{"formula": "orthorhombic PtNiY", "sg": "Imma", "xc": "DFT (r2SCAN)", "interband ε2 at 0.5 eV": 66, "interband ε2 at 0.75 eV": 74, "interband ε2 at 1 eV": 46, "interband ε2 at 1.25 eV": 28, "interband ε2 at 1.5 eV": 26, "interband ε2 at 2 eV": 29}
{"formula": "ZrIrSi2", "sg": "Cmcm", "xc": "DFT (r2SCAN)", "interband ε2 at 0.5 eV": 73, "interband ε2 at 0.75 eV": 43, "interband ε2 at 1 eV": 30, "interband ε2 at 1.25 eV": 24, "interband ε2 at 1.5 eV": 25, "interband ε2 at 2 eV": 15}
{"formula": "orthorhombic MgLa₃N", "sg": "Cmmm", "xc": "r2SCAN+rVV10", "interband ε2 at 0.5 eV": 62, "interband ε2 at 0.75 eV": 36, "interband ε2 at 1 eV": 27, "interband ε2 at 1.25 eV": 26, "interband ε2 at 1.5 eV": 23, "interband ε2 at 2 eV": 13}
{"formula": "orthorhombic Bi₂PdBa", "sg": "Cmmm", "xc": "r2SCAN+rVV10", "interband ε2 at 3 eV": 9.1, "interband ε2 at 5 eV": 8.9}
{"formula": "rhombohedral AgCu₂MgSc₄", "sg": "R3̄m", "xc": "DFT (r2SCAN)", "interband ε2 at 3 eV": 9.0, "interband ε2 at 5 eV": 8.0}
{"formula": "tetragonal Ga₄WTi₅", "sg": "P4/mmm", "xc": "DFT (r2SCAN)", "interband ε2 at 3 eV": 17, "interband ε2 at 5 eV": 12}
{"formula": "Ca4AuBi", "sg": "P21/m", "xc": "DFT (r2SCAN)", "interband ε2 at 3 eV": 9.6, "interband ε2 at 5 eV": 5.1}
{"formula": "monoclinic Sn₃IrMg", "sg": "C2/m", "xc": "DFT (r2SCAN)", "interband ε2 at 3 eV": 20, "interband ε2 at 5 eV": 7.6}
{"formula": "orthorhombic Ga₄Hf₃", "sg": "Cmcm", "xc": "DFT (r2SCAN)", "interband ε2 at 3 eV": 15, "interband ε2 at 5 eV": 12}
{"formula": "rhombohedral SnGa₆Mg₁₂", "sg": "R3̄", "xc": "DFT (r2SCAN)", "interband ε2 at 0.5 eV": 193, "interband ε2 at 0.75 eV": 115, "interband ε2 at 1 eV": 79, "interband ε2 at 1.25 eV": 60, "interband ε2 at 1.5 eV": 50, "interband ε2 at 2 eV": 24}
{"formula": "tetragonal RuMo₂V₃", "sg": "P4/mmm", "xc": "DFT (r2SCAN)", "interband ε2 at 0.5 eV": 56, "interband ε2 at 0.75 eV": 53, "interband ε2 at 1 eV": 52, "interband ε2 at 1.25 eV": 41, "interband ε2 at 1.5 eV": 35, "interband ε2 at 2 eV": 36}
{"formula": "tetragonal Mn₂TaTi", "sg": "P4/mmm", "xc": "DFT (r2SCAN)", "interband ε2 at 3 eV": 30, "interband ε2 at 5 eV": 18}